LiSr₃Be₃B₃O₉F₄ [R3m], S_F center (3-fold site), 1 of 8 replaced / SevenNet-0 (machine-learned potential) / substitution energy: 6.0 eV
Co₄Ga₃Ge [P4/mmm], Ir_Co center (8-fold site), 1 of 16 replaced / DFT-r2SCAN (remark: doubtful) / substitution energy: -0.5 eV